First-principles data

Task: estimate the transition-state theory on rev-vdW-DF2//r²SCAN+rVV10 (no better than guessing on published processes) result for the initial uptake of tetrakis(ethylmethylamido)hafnium with no inhibitor on Si(100)-(2×1), with one NH2 and one H on each dimer, and every NH2 on the same side of the row versus amorphous SiO2 with 4.1 OH per nm² (precursor at 10 Pa) (remark: this method missed its lab check on sticking probabilities; first steps on ideal surfaces, not a film's selectivity; one patch of a glass that a learned potential made; the slab has a lower form; this approach missed its lab check on selectivity; uptake on SiO2 may be too high).
Answer: log10 of the uptake rate on nitrided Si over that on SiO2 at 150 °C -2.7, log10 of the uptake rate on nitrided Si over that on SiO2 at 250 °C -3.9 and log10 of the uptake rate on nitrided Si over that on SiO2 at 350 °C -4.7